Formula; Symmetry; Case; Method; Remark; Result
Ta₂WAl; P4/mmm; -; DFT-HSE06; -; D(E) averaged from about 0.4 eV below to about 0.4 eV above E_F 0.410 states/eV per atom
Mo₆BiSe₈; R3̄; phosphorus atom occupying a selenium lattice site (4-fold site), 1/16 substitution; DFT (LDA); doubtful: the cells may differ in a second way, such as a distortion that only some of them made, so their differences needn't come from the stated change; D(E) averaged from about 0.4 eV below to about 0.4 eV above E_F 0.451 states/eV per atom
Fe2Co3Pd3; P-4m2; neutral Fe-on-Pd antisite (next to 4 Co, 4 Fe and 4 Pd), 32-atom cell, from the pure elements; MACE-MPA-0 (machine-learned potential); -; defect formation energy 0.4 eV
MnTiVSe₄; P1; tin atom occupying a titanium lattice site, 1/4 substitution; r2SCAN+rVV10; doubtful: it includes the strain energy of another functional's geometry; substitution energy 3.1 eV
Ca2Cu2PAs; P-6m2; neutral P vacancy, 24-atom cell, from the pure elements; PET-MAD-S 1.6 (machine-learned potential); -; defect formation energy 4.1 eV
cadmium oxide (CdO); -; (101̄0) slab, roughly 13 Å in thickness, outermost O sites occupied by Se; TASK; -; electron work function 4.9 eV
CdZn₂O₃; Pm; neutral oxygen vacancy defect (site 1 of 6), supercell size: 24 atoms, reference: pure elements; DFT-HSE06; doubtful: it includes the strain energy of another functional's geometry; defect formation energy 2.7 eV
Hf6NO; R-3; (11-20) surface, 11.0 Å film; DFT-r2SCAN; -; surface energy γ 2.7 J/m^2
Ag2BrCl3; Pm; sheet, 5 layers; r2SCAN+D3(BJ); -; cleaving energy 0.3 J/m^2
Sc₂Pd₂Ag; P4/mbm; -; DFT-HSE06; -; theoretical energy band gap 0.0 eV
Ti₃Sn; Pm3̄m; scandium atom occupying a titanium lattice site, 1/24 substitution; r2SCAN+rVV10; -; D(E) averaged from about 0.4 eV below to about 0.4 eV above E_F 1.315 states/eV per atom
Mg₄Hf₃ZrRh₄Ga₄; P4̄3m; -; rSCAN; -; theoretical energy band gap 0.0 eV
Cu3Au-type Pt₃Sn(311) surface; -; film thickness 7.2 Å; DFT-HSE06; doubtful: it includes the strain energy of another functional's geometry; surface energy γ 1.7 J/m^2
B82-Zr₂Al; -; -; DFT-PBEsol; -; "elastic tensor component C33 202.3 GPa; elastic tensor component C44 59.90 GPa; isotropic Poisson ratio (VRH) 0.278; longitudinal sound velocity v_l (polycrystalline) 5.667 km/s; transverse sound velocity v_t of the polycrystalline aggregate 3.141 km/s; Debye characteristic temperature from elastic data 384.0 K"
Ti4VGe3; I4/mcm; (101) surface, 4.4 Å film; DFT-r2SCAN; -; "mean nearest-neighbor separation 2.514 Å; slab thickness between the outermost nuclei 3.049 Å; shortest nearest-neighbor distance 2.189 Å"
Mg₅Pt₃(101) surface; I4/mcm; film thickness 11.7 Å; DFT-r2SCAN; -; electron work function 3.7 eV